## Sc₂HfPd₃Ge₃ in #38
DFT (PBEsol) results
E_form: -0.95 eV atom⁻¹